Simulation summary

| Formula | Case | Method | Remark | Result |
|---|---|---|---|---|
| α-PbO₂ form of TiO₂ co-doped on the Ti sublattice with 2 La and 1 W per 16 formula units | lowest arrangement found, stress-free, space group P1 | HSE06 on r2SCAN+rVV10 geometries | not checked against measurements; the α-PbO2-type cell is partly reconstructed; the α-PbO2-type cell's phonons weren't tested | calculated band gap 4.01 eV |
| Be/Hf co-substituted GaN in the layered hexagonal phase, kept flat, with cation-site fractions of 12.5% and 12.5%, respectively | stress-free, one quasi-random Ga36Be6Hf6N48 cell | r2SCAN+rVV10 | the same calculation in HSE06 missed its lab check | calculated band gap (counting any defect levels) 1.61 eV |
| wurtzite ZnO with Ca on 25% of the cation sites | (0001) film at -3% biaxial strain, one quasi-random Zn36Ca12O48 cell, lowest unconstrained path found for polarization reversal in 48 formula units | HSE06 on r2SCAN+rVV10 geometries | - | calculated band gap (at the transition state) 2.98 eV |
| Sr+Ti co-substituted rocksalt AlN (cation-site fractions: 12.5% Sr, 12.5% Ti) | stress-free, one quasi-random Al36Sr6Ti6N48 cell | HSE06 on r2SCAN+rVV10 geometries | this method missed its lab check | calculated band gap (counting any defect levels) 2.25 eV |
| bilayer of WSiGeN4 (N-Ge-N-W-N-Si-N from the bottom) on WSiGeN4 (N-Si-N-W-N-Ge-N from the bottom) in AbBcBbA BcCaCcB stacking | sites lettered from the bottom, anions in capitals | HSE06 on r2SCAN+rVV10 geometries | not checked against measurements | calculated band gap 2.06 eV |
| La,Ta-codoped polar orthorhombic HfO₂ (Pca2₁) with 6.25% La and 6.25% Ta on the cation sites | clamped to the polar phase's (001) plane at 0% biaxial strain, in its own lowest orientation, one quasi-random Hf28La2Ta2O64 cell | r2SCAN+rVV10 | not checked against measurements | calculated band gap (counting any defect levels) 4.16 eV |
| polar orthorhombic (Pca21) ZrO₂ with Zn on 3.12% of the cation sites and compensating vacancies on 1.56% of the O sites | (001) film at -2% biaxial strain, one quasi-random Zr31ZnO63 cell, uniform polarization reversal through the tetragonal structure | HSE06 on r2SCAN+rVV10 geometries | - | calculated band gap (at the transition state) 5.30 eV |
| zb-ZnO with 8.33% S on the anion sublattice | stress-free, Zn48O44S4 cell | PBEsol | the same calculation in HSE06 missed its lab check | calculated band gap (counting any defect levels) 0.58 eV |
| Al:ZrO₂ (polar Pca2_1, 12.5% cation substitution, dopants clustered on adjacent sites, compensating vacancies on 3.12% of O sites) | stress-free, Zr28Al4O62 cell | HSE06 | not checked against measurements | calculated band gap (counting any defect levels) 5.16 eV |
| Ruddlesden-Popper Sr5Ti4O13 with 1 La for Sr and 1 Al for Ti in 2 formula units | lowest arrangement found, stress-free, space group C2 | r2SCAN+rVV10 | not checked against measurements | calculated band gap 2.06 eV |
| wz-ZnS with a cation-site Mg concentration of 16.7% | stress-free, one quasi-random Zn40Mg8S48 cell, uniform polarization reversal through the layered hexagonal structure | HSE06 on r2SCAN+rVV10 geometries | - | calculated band gap (at the transition state) 2.70 eV |
| O-deficient antipolar orthorhombic (Pbca) Hf₀.₅Zr₀.₅O₂ with 1.56% of the O sites vacant, uncompensated | clamped to the polar phase's (001) plane at +2% biaxial strain, in its own lowest orientation, one quasi-random Hf16Zr16O63 cell | PBEsol | not checked against measurements | calculated band gap (counting any defect levels) 1.32 eV |